Simulation summary

* wurtzite aluminum nitride, substitutional Ga impurity at the Al site neighboring a substitutional C impurity at the N site (Ga(Al)–C(N)), charge 0, spin 1/2, about C1 symmetry, nucleus: N with 4 Al at 1.89 to 1.91 Å, 3.02 Å from the atom with the most spin: HSE06 isotropic hyperfine parameter A_iso of ¹⁴N 4.27 MHz, nitrogen-14 anisotropic hyperfine parameter (A∥ − a)/2 2.22 MHz, ¹⁴N quadrupole coupling constant e²qQ/h -0.15 MHz, η_EFG 0.68, spin-up minus spin-down electron count in the atom's Voronoi cell 0.039 electrons, integrated s spin density inside the atomic PAW sphere 0.002 electrons
* boron nitride (F-43m, cubic), missing B atom neighboring a substitutional Si impurity at the B site (v(B)–Si(B)), charge +1, spin 3/2, about Cs symmetry, nucleus: N with 2 B at 1.52 Å and 1 Si at 1.65 Å, 2.6 Å from the atom with the most spin: DD-PBE0 on HSE06 geometries isotropic hyperfine parameter A_iso of ¹⁴N 18.8 MHz, nitrogen-14 anisotropic hyperfine parameter (A∥ − a)/2 5.36 MHz, ¹⁴N quadrupole coupling constant e²qQ/h -0.71 MHz, spin-up minus spin-down electron count in the atom's Voronoi cell 0.311 electrons